Computed values

1. MgSiO3 (Cm), at 2.5 GPa: r²SCAN conduction-band effective mass 0.41 m0